First-principles data

Crystal  Symmetry  Functional  Refractive index for 589 nm light polarised at an angle of 41° to the b-axis  n(589 nm) at 35° from c  Index of refraction at 35° to the a-axis for a wavelength of 589 nm
α-CuMoO4  P-1  r2SCAN shifted to the HSE06 gap  1.98  2.03  2.06